Calculated properties

[PBE+D3] GaTe, two-dimensional (2D) nanosheet: mean in-plane stiffness (2D Young's modulus) = 56.24 N/m
[PET-MAD-S 1.6 (machine-learned potential)] CdBr₂, two-dimensional (2D) nanosheet: mean in-plane stiffness (2D Young's modulus) = 26.02 N/m
[DFT (r2SCAN)] WSeTe, two-dimensional (2D) nanosheet: mean in-plane stiffness (2D Young's modulus) = 107.2 N/m
[DFT (LDA)] PbSb₂Se₂Te₂, two-dimensional (2D) nanosheet: mean in-plane stiffness (2D Young's modulus) = 75.16 N/m
[DFT-PBEsol] WSSe, two-dimensional (2D) nanosheet: mean in-plane stiffness (2D Young's modulus) = 137.3 N/m
[DFT-PBEsol] InTe, two-dimensional (2D) nanosheet: mean in-plane stiffness (2D Young's modulus) = 18.77 N/m
[DFT-PBEsol] SnSSe, two-dimensional (2D) nanosheet: mean in-plane stiffness (2D Young's modulus) = 65.46 N/m
[DFT-PBE] Sc₂Se₂Te, two-dimensional (2D) nanosheet: mean in-plane stiffness (2D Young's modulus) = 79.08 N/m